DFT results

At the HSE06 level, the W-Sr pair (W(Hf)–Sr(Hf)) in monoclinic HfO2 in P21/c (charge +1, spin 1/2, about C1 symmetry, nucleus: W with 7 O at 1.80 to 2.24 Å, part of the defect, 3.87 Å from the atom with the most spin) (remark: transition-metal guests' couplings missed their lab check; this charge is never the stable one; the isotropic part lacks core polarization; in a test radical the isotropic part was over 25% off the all-electron value) shows an axial part b of the tungsten-183 hyperfine interaction (A∥ = a_iso + 2b) of 0.04 MHz.